* electron attachment to an isolated BCl(OH) molecule with dissociation into neutral BCl and the OH⁻ anion: ωB97M-V//ωB97X-D3(BJ) (remark: not checked against measurements) 0 K thermochemical threshold energy 2.82 eV
* Ru(0001) (clean surface), reaction AlH3(NMe3) → AlH2(NMe3)* + H* (AlH3(NMe3) = trihydrido(trimethylamine)aluminium) at a full inhibitor layer of aniline (bound by aniline → C6H6N* + ½ H2; 1.9 per nm²), 10 Pa gas pressure, 1.57 nm² cell: transition-state theory on r2SCAN+rVV10 (remark: not checked against measurements; no path to this product was searched; with estimated vibrations) log kb (base 10, backward reaction, s⁻¹) at 250 °C 12.7
* SiC [F-43m], Bi on Si's site at the antiphase boundary on (110), after sliding sideways from the ideal structure, charge +1: r²SCAN (remark: not checked against measurements; the reference site may not be converged) E_seg at the site nearest the fault plane, negative for binding -0.754 eV
* hydroxylated α-Al2O3(0001) (15.3 bridging OH/nm²), surface O atom (bonded to H and 2 Al, and to Hf of the adsorbate; donating an H bond to N; level with the adsorbate-free surface's top heavy atom) beside the adsorbed product of the step O-H* + O-Hf(NEtMe)3* → (O)2Hf(NEtMe)2* + HNEtMe (earlier: Hf(NEtMe)4 binds at O-H and loses NEtMe as HNEtMe), θ = 0.73 nm⁻²: r2SCAN ΔSCF on r2SCAN+rVV10 geometries (remark: its lab check passed, but had no case like this; the product may have lower forms) O 1s binding energy (referenced to the vacuum level of the adsorbate-free surface, calibrated to one measured line) 535.87 eV, O 1s binding energy shift relative to the substrate peak 1.63 eV, initial-state part of BE(O 1s) − BE(substrate O 1s) 1.29 eV, final-state contribution to the O 1s core-level shift relative to the substrate peak 0.34 eV
* In-Ga-Zn oxide (amorphous, 3:1:1 metal atomic ratio), O atom (bonded to 3 In and 1 Zn; 2.94 Å from the defect) at interstitial H (charge -1; as H on metal; nearest metals Zn at 1.6 Å, Zn at 1.7 Å, In at 2.6 Å, In at 2.7 Å and In at 3.5 Å): HSE06 on r2SCAN geometries (remark: such values missed their lab check; a learned potential made the glass; usually not the lowest form at this charge; includes a lasting rearrangement of the glass) ¹⁷O QCC (C_Q) 2.67 MHz
* Si(100)-(2×1), with one H on each dimer atom, band of the antisymmetric C-H stretch of CH3 bonded to Al (4 modes per cell) at the reacting site after the step Si-H* + AlMe3 → Si-AlMe2* + CH4, 1.2 nm² cell: PBEsol (remark: the product may have lower forms) average interatomic distance in the bonds that stretch 1.105 Å
* an isolated pair of neutral Ca and Sb atoms, lowest electronic state found, spin-unrestricted: scalar-relativistic r2SCAN expectation value of the total spin-squared operator S² at r = 1.2 Å 0.75, expectation value of the total spin-squared operator S² at r = 1.3 Å 0.75, expectation value of the total spin-squared operator S² at r = 1.4 Å 0.75, expectation value of the total spin-squared operator S² at r = 1.5 Å 0.75, expectation value of the total spin-squared operator S² at r = 1.6 Å 0.75, expectation value of the total spin-squared operator S² at r = 1.8 Å 0.75
* periodic anatase TiO2/GeO2 (100) heterostructure, 1 and 1 cation planes in turn, stress-free, space group P21/m, the ideal anatase cell's axes, single domain at 0 K and fixed strain: LDA (remark: the same calculation in r2SCAN+rVV10 missed its lab check) directionally averaged static relative permittivity εr 18.0, static k value (out of plane) 18.4, total (electronic + ionic) dielectric constant along a 18.4, static permittivity εb 23.0, εc(0) 12.7
* Zr-doped wurtzite AlN with Zr on 6.25% of cation sites and charge-compensating vacancies on 2.08% of cation sites, (0001) film, εxx = εyy = 0%, single SQS cell (Al44Zr3N48), single ferroelectric domain: LDA (remark: the same calculation in r2SCAN+rVV10 missed its lab check) d33,f along the film normal 7.37 pm/V
* amorphous HfO2 with 6.7 OH per 100 Å² of surface, reaction OH* + BuCCH → C6H9* + H2O (BuCCH = 1-hexyne), cell footprint 1.19 nm²: r2SCAN+rVV10 (remark: one patch of a glass that a learned potential made) Bader atomic charge of the Hf atom taking part in the reaction, at the transition state 2.71 e, Bader atomic charge of the O atom taking part in the reaction, at the transition state -1.25 e, Bader atomic charge of the C atom taking part in the reaction, at the transition state -0.13 e, Bader atomic charge of the H atom taking part in the reaction, at the transition state 0.52 e
* wurtzite AlN with 4.17% Be and 4.17% Hf on the cation sublattice, cell and ions relaxed to zero stress, single Al44Be2Hf2N48 SQS cell: r²SCAN (remark: the same calculation in r2SCAN+rVV10 missed its lab check) thickness-extensional coupling factor squared, k_t² 7.5 %
* Co–Rb pair (neutral atoms, isolated), lowest state found, E_int/Vnn, with Vnn the nuclear repulsion energy: scalar-relativistic r2SCAN (remark: not checked against measurements; r2SCAN's free Co atom has a configuration that isn't the lowest in CCSD(T)) screening function φ(0.9 Å) 0.0109, screening function φ(1 Å) 0.00726, screening function φ(1.1 Å) 0.00493, screening function φ(1.2 Å) 0.00336, screening function φ(1.3 Å) 0.00228, screening function φ(1.4 Å) 0.00153
* r-TiO2 (rutile phase), (101) film strained 50% of the way to the lattice of WO2, space group P1, the ideal rutile cell's axes, single domain at 0 K and fixed strain: PBEsol (remark: the same calculation in r2SCAN+rVV10 missed its lab check; the field probably drives it into or near another form; r2SCAN+rVV10 missed a lab check of how strain shifts anatase's soft mode; undoped rutile TiO2 comes out much too soft) induced polarization along the film normal at E = 1 MV/cm (softer bias polarity) 38.95 μC/cm2, out-of-plane Wst at 1 MV/cm (softer field polarity) 19.32 J/cm³
* cubic GaAs [F-43m], perfect dislocation of 60° character, Burgers vector 1/2⟨110⟩, line along ⟨110⟩, glide plane (111), core structure: glide set, with a 5/7 ring and a single period, dipole array with cores 20 Å apart: r²SCAN (remark: the same calculation in HSE06 missed its lab check) highest occupied level relative to the bulk VBM, over both cores (bulk band gap 0.96 eV) 0.16 eV, lowest unoccupied state above the bulk valence band maximum, over both dislocation cores, for a bulk band gap of 0.96 eV 0.72 eV
* Ru2Al3 [I4/mmm], interstitial Al, Al-Al dumbbell on Al's site, oriented about ⟨010⟩: PBEsol + dilute-defect thermodynamics with r2SCAN vibrations (remark: not checked against measurements; uses lower magnetic states in which it wasn't relaxed) log₁₀ of the thermal-equilibrium defect concentration per lattice site at 400 °C at exact stoichiometry -36.0, log10 ceq (per lattice site) at 400 °C, Al-rich by 0.2 at.% -31.5, log10 ceq (per lattice site) at 400 °C, Ru-rich by 0.2 at.% -40.6
* Ga–Lu pair (neutral atoms, isolated), lowest-energy state found, μ > 0 for Lu(δ+) polarity: scalar-relativistic r2SCAN electric dipole moment at an internuclear distance of 2.4 Å 1.84 D
* O substituting for one Ni atom at a depth of 0.5 Å in Ni/Si-terminated NiSi(111), lattice constants ordered b < a < c, oxygen displaced from the site upon relaxation: rev-vdW-DF2 (remark: this method missed its lab check on pure metals) substitutional defect formation energy E_f (μ_O from gas-phase H2O minus H2, μ_Ni from the ferromagnetic elemental solid) 0.06 eV
* gaseous TaF4(OtBu), name: (tert-butoxo)tetrafluorotantalum: binary-encounter-Bethe (BEB) theory on Hartree-Fock orbitals with an ωB97M-V threshold (remark: not checked against measurements; Hartree-Fock's electronic state may differ from DFT's) maximum total electron-impact ionization cross section 17.5 Å², electron impact energy at maximum σ_ion 98 eV
* transformation of HF plus Si(OH)(GeH3)(SiH3)2 into SiF(OH)(GeH3)(SiH3) plus SiH4 under aqueous conditions, 1 M undissociated species in pure water, implicit solvent only: ωB97M-V/C-PCM//B3LYP-D4 (remark: checked against only a few measurements) G(products) − G(reactants) at 25 °C -136.0 kJ/mol
* O atom loss from gaseous V(O)H2 to form VH2: PBE0-D3(BJ)//ωB97X-D3(BJ) (remark: not checked against measurements) ΔE_diss(0 K) 6.02 eV
* the gas-phase dissociative electron attachment e⁻ + ICl → I⁻ + Cl: PBE0-D3(BJ)//ωB97X-D3(BJ) (remark: not checked against measurements) 0 K thermochemical threshold energy -0.84 eV
* the gas-phase dissociation GaH2(NEt2) → GaH2 + NEt2: B2GP-PLYP-D3(BJ)//ωB97X-D3(BJ) (remark: not checked against measurements) ΔE_diss(0 K) 3.49 eV
* α-cristobalite SiO2(101) surface with 4.9 single silanol groups per nm², C atom (in a molecule with no bond to the surface; bonded to 3 H and C) of intact adsorbed SiMe3(OEt), θ = 0.61 nm⁻²: r2SCAN ΔSCF on r2SCAN+rVV10 geometries (remark: its lab check passed, but had no case like this) C 1s binding energy (referenced to the vacuum level of the adsorbate-free surface, calibrated to one measured line) 290.50 eV
* perovskite SrTiO3 with 1 La and 1 Na both substituting for Sr per 8 formula units, energetically most favorable arrangement found, stress-free cell (P-4m2): LDA (remark: not checked against measurements) calculated bandgap 2.07 eV
* the first intermediate in the aqueous cleavage of the Si-N bond of Si(NH2)2-NH in the ring Si(NH2)2NH(SiH2NH) (a cluster model of silicon nitride) by HF with H3O⁺, 3 further explicit waters, etchant at 1 mol/L, its parts already together, associative path; at this point: adduct: ωB97M-V/SMD//B3LYP-D4 Wiberg index of the scissile Si–N bond to the leaving group 0.64, IAO partial charge of the central Si 1.76 e, IAO partial charge of the leaving nitrogen atom -1.15 e, Wiberg bond index (WBI) for the new Si-F bond 0.56
* amorphous In-Ga-Zn oxide (In:Ga:Zn = 4:2:3), Ga atom (bonded to 5 O at 1.89 to 2.01 Å), defect-free, quenched sample 4: LAK on r2SCAN geometries (remark: such values missed their lab check; a learned potential made the glass) ⁷¹Ga C_Q 13.1 MHz
* the gas-phase dissociation HfCpMe3 → HfCpMe2 + CH3: r2SCAN-D4//ωB97X-D3(BJ) (remark: not checked against measurements) ΔE_diss(0 K) 3.17 eV
* β-Si3N4(0001) surface with 6.0 OH/nm² and 6.0 NH/nm², ordered monolayer of the silanetriol C8H20O3Si (O-H* + R-Si(OH)3 → O-Si(OH)2R* + H2O, R = octyl): BEEF-vdW on rev-vdW-DF2 geometries (remark: not checked against measurements; the silanes aren't cross-linked; a small difference, which magnifies errors) differential reaction energy per molecule from 2.00 to 4.00 molecules/nm² (negative = favorable) -0.2 eV
* gaseous GeOCl2, name: dichlorooxogermanium: CCSD(T)//ωB97X-D3(BJ) (remark: not checked against measurements) AIE 10.53 eV, E(neutral) − E(anion) with both at the neutral equilibrium geometry 0.99 eV, AEA 2.46 eV, first VDE of the corresponding monoanion 3.59 eV
* Si44N62H26 model of a-SiN:H with 20% hydrogen content, reaction Si-H + HF → Si-F + H2 of one molecule with one Si-H bond, one 1.48 Å bond chosen for a low-energy saddle point, first shell of the attacked Si: H at 1.48 Å and N at 1.71, 1.76 and 1.79 Å, first shell of the leaving H: 1 Si: transition-state theory on r2SCAN+rVV10 (remark: not checked against measurements; the glass is a bond-switching model; other bonds change too; the highest of 2 saddles; a higher saddle may lie on the way; no tunnelling or back reaction) log10(A/s⁻¹) at 25 °C (ZPE term included in A) 14.3, base-10 logarithm of the unimolecular rate constant in s⁻¹ for reaction of the pre-reactive complex at 400 °C 0.1, log10 of the number of reactions per bond per second at 400 °C when equilibrated with the gas at 1 bar -0.2, log10(A/s⁻¹) at 400 °C (ZPE term included in A) 13.6, base-10 logarithm of the unimolecular rate constant in s⁻¹ for reaction of the pre-reactive complex at 900 °C 5.7, log10 of the number of reactions per bond per second at 900 °C when equilibrated with the gas at 1 bar 2.8
* bare W(110) versus amorphous Si3N4 with 4.3 NH2 and 4.3 NH per nm², initial uptake of bis(tert-butylimido)bis(dimethylamido)molybdenum after the inhibitor (dimethylamino)trimethylsilane (100 Pa; a layer with a one-molecule gap in each cell wherever it stays), partial pressure of the precursor: 10 Pa: transition-state theory on rev-vdW-DF2//r2SCAN+rVV10 (no better than guessing on published processes) (remark: this method missed its lab check on sticking probabilities; first steps on ideal surfaces, not a film's selectivity; one patch of a glass that a learned potential made; the slab has a lower form; this approach missed its lab check on selectivity; uptake on W(110) may be too high) decadic logarithm of the uptake rate ratio r(W(110))/r(Si3N4) at 150 °C 6.9, decadic logarithm of the uptake rate ratio r(W(110))/r(Si3N4) at 250 °C 7.3, decadic logarithm of the uptake rate ratio r(W(110))/r(Si3N4) at 350 °C 7.5
* gas-phase dissociation WOCl4(OMe2)⁺ → WCl4(OMe2) + O⁺: ωB97M-V//ωB97X-D3(BJ) (remark: not checked against measurements) energy of dissociation at 0 K 9.67 eV